crystal	symmetry	case	measured	functional	remark	result
ZrSi2	-	(110) film, about 7 Å thick, with Hf for the outermost Zr	-	GGA-PBEsol	-	work function 3.30 eV
tantalum pentoxide	Pbam	-	Ta2O5 (rhombic): density = 8.2 g/cm³	GGA-PBE	-	lattice constant a 5.748 Å; b lattice parameter 12.04 Å; c lattice constant 3.605 Å; ρ_calc 5.882 g/cm³; mean nearest-neighbor separation 1.874 Å; mean nearest-neighbour (NN) distance of tantalum for a coordination number of 5 1.939 Å
C14 CaMg2(10-10) slab	-	film 16.2 angstroms in thickness	-	GGA-PBEsol	-	work function 3.20 eV
ordered AlAs0.5Sb0.5(11-20) slab	R3m	film 10.5 angstroms in thickness	-	SCAN	-	ionization potential (IP) 5.18 eV
ordered Sn0.5Si0.5C(110) slab	I-42d	film 5.0 angstroms in thickness	-	rev-vdW-DF2	-	work function 5.07 eV
wurtzite lithium bromide(10-10) slab	-	film 3.6 angstroms in thickness	-	GGA-PBEsol	-	EA 1.88 eV
hafnium carbide	I4/mmm	point defect V_Hf^0, biaxial ε_∥ = +0.5% on (001), 32 atoms/cell	-	vdW-DF-cx	-	density of electronic states g(E) within roughly 0.4 eV on either side of the Fermi level 0.245 states/eV per atom
Ga6PAs5	P3m1	-	-	PBE0@PBE	-	calculated widest band gap in the vicinity of the Fermi level 2.070 eV; calculated HOMO-LUMO gap 2.070 eV
NbTiN2(11-20) slab	P3m1	film 4.8 angstroms in thickness	-	GGA-PBE	doubtful	density of electronic states g(E) within roughly 0.2 eV on either side of the Fermi level 0.292 states/eV per atom
SnSSe	Imma	-	-	r2SCAN meta-GGA	-	lattice constant a 7.471 Å; b lattice parameter 7.690 Å; c lattice constant 10.62 Å
In3Se2S	Cm	free-standing 2D crystal, 1 monolayer	-	PBE+D3(BJ)	-	cleaving energy 0.30 J/m2
niobium	-	point defect Sn_Nb, on 1 of 32 sublattice sites	-	PET-MAD-S 1.6 (machine-learned potential)	-	substitutional energy -0.72 eV